RuSi in Pm-3m, freestanding (111) thin film (t = 1.77 nm), 21 atomic layers, Si-terminated on both sides, T = 300 K, transport along [10-1] by PBEsol on rescaled r2SCAN geometries (remark: not checked against measurements) => Sharvin conductance per width G$_{Sh}$/W at a Fermi-level offset of -0.2 eV 11.6 G₀/nm, Sharvin conductance per width G$_{Sh}$/W at a Fermi-level offset of -0.1 eV 10.8 G₀/nm, Sharvin conductance per width G$_{Sh}$/W at a Fermi-level offset of +0.1 eV 9.95 G₀/nm, Sharvin conductance per width G$_{Sh}$/W at a Fermi-level offset of +0.2 eV 8.52 G₀/nm
wurtzite GaN with Zn on 25% of the cation sites and Zr on 25% of the cation sites, stress-free, one quasi-random Ga24Zn12Zr12N48 cell by HSE06 (remark: the same calculation in r2SCAN+rVV10 missed its lab check) => in-plane optical dielectric constant (perpendicular to c) 5.83, ε∞ (E ∥ c) 5.95
Ir in Fm-3m, in biaxial tension in (111), equal strains in the plane, free along its normal by PBEsol (remark: past the first instability in r2SCAN) => true stress averaged over the two in-plane directions at ε$_{biax}$ = 8% 41.0 GPa, true stress averaged over the two in-plane directions at ε$_{biax}$ = 10% 44.7 GPa, true stress averaged over the two in-plane directions at ε$_{biax}$ = 12% 46.5 GPa, true stress averaged over the two in-plane directions at ε$_{biax}$ = 13% 46.6 GPa, true stress averaged over the two in-plane directions at ε$_{biax}$ = 14% 46.5 GPa, true stress averaged over the two in-plane directions at ε$_{biax}$ = 16% 44.7 GPa
aqueous-phase deprotonation step [Zn(OH)$_{2}$(H$_{2}$O)$_{3}$] → [Zn(OH)$_{3}$(H$_{2}$O)]⁻ + H$_{2}$O + H⁺ by ωB97M-V/SMD//B3LYP-D4 with 12 explicit outer waters plus a DLPNO-CCSD(T) correction found without them (remark: the same calculation in ωB97M-V/SMD missed its lab check; the method's mean absolute error on like measurements is 1.9 log units) => acid dissociation constant (pKa) at 25 °C 9.5
bond scission of adsorbed Rh(CH$_{2}$CHCH$_{2}$) that gives Rh(CH$_{2}$CHCH)* and H* on rhodium (111) by harmonic transition-state theory on optB88-vdW//rev-vdW-DF2 (remark: the same calculation in rev-vdW-DF2 missed its lab check on barriers) => log10 of the rate constant of the forward reaction in s⁻¹ at 200 °C 6.2, log10 of the rate constant of the forward reaction in s⁻¹ at 300 °C 7.2, log10 of the rate constant of the forward reaction in s⁻¹ at 400 °C 7.9, log10 of the reverse rate constant in s⁻¹ at 300 °C, per site at unit coverages 6.2
gaseous V(iPr)Cl3, name: trichloro(isopropyl)vanadium by ωB97X-D3(BJ) => zero-point energy correction 2.642 eV
MoC in P-6m2, dissolved Cu, rich limits set by the pure elements or spontaneous vacancies, ignoring other compounds by r2SCAN (remark: this method missed its lab check) => Mo-rich equilibrium activation enthalpy of diffusion via V_Mo, with its most stable site as the zero of energy 8.13 eV, Q (V_C mechanism, equilibrium, Mo-rich, from the most stable site) 4.43 eV, Q (V_Mo mechanism, equilibrium, C-rich, from the most stable site) 7.70 eV, C-rich equilibrium activation enthalpy of diffusion via V_C, with its most stable site as the zero of energy 5.72 eV
Si$_{40}$O$_{40}$N$_{18}$C$_{10}$H$_{14}$ model of amorphous SiOCN with 11 at.% hydrogen, reaction Si-O + NH3 → Si-NH2 + H-O of one molecule with one Si-O bond, for one representative 1.64 Å Si–O bond, attacked Si coordinated by 4 O, leaving O by 2 Si, Si–O–Si angle 114° by r2SCAN+rVV10 (remark: the glass is a bond-switching model) => calculated zone-centre energy gap of the cell prior to the molecule's arrival 4.89 eV, calculated Γ-point electronic gap of the cell in the initial state (molecule in place, not yet reacted) 4.86 eV, calculated zone-center band gap of the reacted supercell 4.86 eV
loss of one H atom from adsorbed CH$_{3}$CHCH to the Co/Si-terminated CoSi(100) surface, leaving CH$_{3}$CCH* and H* by r2SCAN+rVV10//rev-vdW-DF2 (remark: not checked against measurements; the slab's lower magnetic state isn't used) => Δ$_{r}$E for separately adsorbed species 0.83 eV
amorphous organosilicate dielectric (SiCOH) averaging 0.67 methyl groups per silicon atom (simulated as Si$_{27}$C$_{18}$O$_{45}$H$_{54}$), reaction Si-O + HBr → Si-Br + H-O of one molecule with one Si-O bond, at one 1.64 Å bond picked for a low product, with the attacked Si bonded to 3 O and 1 C, and the leaving O to 2 Si at an angle of 134° to the bond, with the molecule beside it, before it reacts by r2SCAN+rVV10 (remark: the glass is a bond-switching model) => net Bader charge of the silicon atom under attack 3.15 e, Bader effective charge of the departing O atom -1.63 e, partial charge (Bader) on the molecule's Br -0.24 e, Bader effective charge of the H atom that undergoes transfer 0.23 e
ZnInGaO$_{4}$ in R3m, P-on-Zn substitution ($\mathrm{P_{Zn}}$), ordered host, defect charge +3, defect density 1E20/cm³, carrier scattering of phonons omitted, direction-averaged by PBEsol (partly with r2SCAN force constants) + T-matrix and Boltzmann transport (remark: the same calculation in r2SCAN missed its lab check on dopants that give free carriers; the defect's scattering is probably a little low; the real, disordered material conducts heat much less well; probably a little high, from the phonon mesh) => loss of lattice thermal conductivity (LTC) at 300 K 30 %, additional thermal resistivity at 300 K 19 m K/kW
H-covered Si(110), reaction SiCl4(g) + H* → SiCl3* + HCl(g) (exchange with a surface group; the two bonds swap partners) at a surface Si atom, 1.25 nm² cell by r2SCAN+rVV10 => length of the newly formed Si-Si bond in the product 2.36 Å
ThSi2-type YSi2 in I41/amd, r2SCAN structure by LAK + Boltzmann transport with a constant mean free path (remark: not checked against measurements) => orbital MR (B ⊥ I, Bλ = 100 T nm, three-axis average) 2.2 %, orbital MR (B ⊥ I, Bλ = 1000 T nm, three-axis average) 62 %, orbital contribution to the longitudinal magnetoresistance at Bλ = 100 T nm, averaged over x, y and z 1.5 %, orbital contribution to the longitudinal magnetoresistance at Bλ = 1000 T nm, averaged over x, y and z 27 %
amorphous In-Ga-Zn oxide (In:Ga:Zn = 2:2:1), O atom (bonded to 3 In and 1 Ga at 1.92 to 2.37 Å), defect-free, quenched sample 4 by HSE06 on r2SCAN geometries (remark: such values missed their lab check; a learned potential made the glass) => oxygen-17 quadrupolar coupling C_Q 2.91 MHz
single Ni atom adsorbed on clean orthorhombic NiSi(010) (Pnma axes, b shortest) by r2SCAN+rVV10 (remark: the thin slab distorts; the surface is metastable, as it has a lower form) => shortest interatomic distance to Si at the equilibrium adsorption site (lowest in energy) 2.23 Å, vertical adatom height in the most favourable adsorption site, referenced to the clean surface's outermost atom 0.41 Å, Bader charge in the most favourable adsorption site -0.36 e, absolute Hirshfeld spin moment of the adatom at its most stable site 0.00 μ_B
gas-phase EI fragmentation GeHF$_{2}$Cl + e⁻ → [GeF$_{2}$Cl]⁺ + H + 2e⁻ by B2GP-PLYP-D3(BJ)//ωB97X-D3(BJ) (remark: not checked against measurements) => thermodynamic threshold (T = 0 K) 12.84 eV